First-principles data

compound & symmetry & case & method & valence band maximum below the vacuum level [eV] \\
\hline
HfZrTi2Se8 & C2/m & sheet, 2 layers & r²SCAN+D3(BJ) & 5.59 \\